Simulation summary

2H-GaS, sheared by +3.38% between the [1-100] and [11-20] axes
functional: LDA
strain energy per atom: 3.185 meV/atom
shear stress: 1.445 GPa

delafossite YCuO2 (R-3m, No. 166), +2% [11-20] uniaxial strain, lateral dimensions fixed
functional: r²SCAN+D3(BJ)
strain energy per atom: 3.575 meV/atom
axial stress under uniaxial loading (tensile positive): 3.717 GPa

rhombohedral Na2MgHgF6 (sodium magnesium mercury fluoride) (R3, No. 146), +1% [1-100] uniaxial strain, lateral dimensions fixed
functional: r²SCAN
strain energy per atom: 0.417 meV/atom
axial stress under uniaxial loading (tensile positive): 1.006 GPa

cinnabar-type HgSe, -1.5% (11-20) biaxial strain
functional: PBEsol+D3(BJ)
strain energy per atom: 2.995 meV/atom
half-trace of the in-plane stress tensor (compression negative): -1.246 GPa

tetragonal CuAlSnSe4 (copper aluminum tin selenide) (I-4, No. 82), +1% (001) biaxial strain
functional: PET-OMAD-S (machine-learned potential)
strain energy per atom: 0.704 meV/atom
half-trace of the in-plane stress tensor (compression negative): 0.451 GPa

GeSiC2 (P-6m2), +1% uniaxial strain along [11-20]
functional: r²SCAN+rVV10
strain energy per atom: 2.018 meV/atom
axial stress under uniaxial loading (tensile positive): 4.354 GPa

tetragonal BaZrO3 (barium zirconium oxide) (I4/mcm, No. 140), +3% (001) biaxial strain
functional: rVV10
strain energy per atom: 24.40 meV/atom
half-trace of the in-plane stress tensor (compression negative): 8.364 GPa

BaCaNi (P21/m), -1% uniaxial strain along [100]
functional: GAM
strain energy per atom: 0.319 meV/atom
axial stress under uniaxial loading (tensile positive): -0.206 GPa

orthorhombic Pb3O4 (lead oxide) (Pbam, No. 55), +3% axial strain in the [010] direction
functional: r²SCAN+rVV10
strain energy per atom: 4.420 meV/atom
axial stress under uniaxial loading (tensile positive): 2.761 GPa

γ′-Ni4N, -2.4% (001) biaxial strain, out-of-plane dimension fixed
functional: PET-OMat-S (machine-learned potential)
strain energy per atom: 18.82 meV/atom
half-trace of the in-plane stress tensor (compression negative): -13.04 GPa

tetragonal LuCoIrGe2 (lutetium cobalt iridium germanide) (I-4m2, No. 119), +0.75% (001) biaxial strain
functional: PET-OMat-S (machine-learned potential)
strain energy per atom: 1.326 meV/atom
half-trace of the in-plane stress tensor (compression negative): 1.688 GPa

cubic Sr2AlNbO6 (strontium aluminum niobium oxide) (Fm-3m, No. 225), +0.8% axial strain in the [110] direction
functional: PBEsol
strain energy per atom: 0.655 meV/atom
axial stress under uniaxial loading (tensile positive): 2.233 GPa

cubic InN (indium nitride) (F-43m, No. 216), +1.2% axial strain in the [111] direction
functional: LDA
strain energy per atom: 1.363 meV/atom
axial stress under uniaxial loading (tensile positive): 2.558 GPa

trigonal HfSSe (P3m1, No. 156), -3% (0001) biaxial strain
functional: PET-MAD-S 1.6+D3(BJ) (machine-learned potential)
strain energy per atom: 20.38 meV/atom
half-trace of the in-plane stress tensor (compression negative): -4.762 GPa

Pb4SSe2Te (P2/m), -0.8% biaxial strain in the (001) plane
functional: r²SCAN
strain energy per atom: 0.893 meV/atom
half-trace of the in-plane stress tensor (compression negative): -0.591 GPa

tetragonal FrLiHgS2 (francium lithium mercury sulfide) (I-4m2, No. 119), sheared by +1.5% between the [110] and [001] axes
functional: MS-B86bl
strain energy per atom: 0.123 meV/atom
shear stress: 0.119 GPa

FrRb2TaO4 (I-42m), -1% biaxial strain in the (001) plane
functional: r²SCAN
strain energy per atom: 0.627 meV/atom
half-trace of the in-plane stress tensor (compression negative): -0.406 GPa

rhombohedral MgZrN2 (magnesium zirconium nitride) (R-3m, No. 166), -2% (0001) biaxial strain
functional: PBEsol
strain energy per atom: 15.28 meV/atom
half-trace of the in-plane stress tensor (compression negative): -10.96 GPa

baddeleyite-type TiO2, sheared by +3% between the [100] and [010] axes
functional: PET-OMat-S (machine-learned potential)
strain energy per atom: 2.750 meV/atom
shear stress: 2.963 GPa

Be2SSe (P-4m2), +1.6% uniaxial strain along [110], other dimensions held
functional: CHGNet 0.3.0 (machine-learned potential)
strain energy per atom: 1.358 meV/atom
axial stress under uniaxial loading (tensile positive): 1.512 GPa

CaC2-type BaO2, +1.5% [110] uniaxial strain, lateral dimensions fixed
functional: LDA
strain energy per atom: 2.052 meV/atom
axial stress under uniaxial loading (tensile positive): 2.755 GPa

rhombohedral LaInTe2 (lanthanum indium telluride) (R3m, No. 160), +1% axial strain in the [11-20] direction
functional: LDA
strain energy per atom: 0.286 meV/atom
axial stress under uniaxial loading (tensile positive): 0.272 GPa

rhombohedral BaTa2As2O11 (R-3m, No. 166), +2.4% (11-20) biaxial strain
functional: r²SCAN
strain energy per atom: 7.951 meV/atom
half-trace of the in-plane stress tensor (compression negative): 3.297 GPa

rhombohedral SrZnC2O6 (R-3, No. 148), -0.75% (10-10) biaxial strain
functional: PBEsol
strain energy per atom: 0.498 meV/atom
half-trace of the in-plane stress tensor (compression negative): -0.921 GPa

tetragonal Cs4TlBr5 (cesium thallium bromide) (I4, No. 79), -0.5% (001) biaxial strain
functional: PBEsol
strain energy per atom: 0.245 meV/atom
half-trace of the in-plane stress tensor (compression negative): -0.179 GPa

orthorhombic Nb-Rh compound NbRh5 (Cmmm, No. 65), -2.4% (001) biaxial strain
functional: PET-OMAD-S (machine-learned potential)
strain energy per atom: 23.46 meV/atom
half-trace of the in-plane stress tensor (compression negative): -11.47 GPa

3R-WSe2, +0.5% (0001) biaxial strain
functional: GFN1-xTB (tight binding)
remark: doubtful: it relaxed to a cell whose proportions differ from the given one's by over 8%
strain energy per atom: 0.584 meV/atom
half-trace of the in-plane stress tensor (compression negative): 0.993 GPa

cubic Ag3AsSe4 (P-43m, No. 215), -2.4% (111) biaxial strain
functional: HSE06
strain energy per atom: 6.199 meV/atom
half-trace of the in-plane stress tensor (compression negative): -1.561 GPa

tetragonal Mo-Pd compound MoPd4 (I4/m, No. 87), +3% (001) biaxial strain
functional: SevenNet-l3i5 (machine-learned potential)
strain energy per atom: 7.283 meV/atom
half-trace of the in-plane stress tensor (compression negative): 2.328 GPa

orthorhombic Sr2CdSb2 (strontium cadmium antimonide) (Cmc21, No. 36), +1% axial strain in the [001] direction
functional: PET-MAD-S 1.6 (machine-learned potential)
strain energy per atom: 0.248 meV/atom
axial stress under uniaxial loading (tensile positive): 0.242 GPa

tetragonal InGaAl2N4 (indium gallium aluminum nitride) (I-42m, No. 121), +2.4% (001) biaxial strain
functional: r²SCAN
strain energy per atom: 9.444 meV/atom
half-trace of the in-plane stress tensor (compression negative): 5.298 GPa

tetragonal AgAlSiS4 (I-4, No. 82), +1% (001) biaxial strain, out-of-plane dimension fixed
functional: MACE-MPA-0 (machine-learned potential)
strain energy per atom: 1.117 meV/atom
half-trace of the in-plane stress tensor (compression negative): 0.778 GPa